formula; symmetry; theory; result
Co2Ta2O7; C2/m; r2SCAN+U; "E above hull 107 meV atom⁻¹; crystallographic density Dx 6.66 g/cm^3; formation energy with SOC -2.417 eV atom⁻¹"
CaZrIr; P4/nmm; r2SCAN; "real part of the relative permittivity at 633 nm -1.1; imaginary part of the dielectric function at 633 nm 11"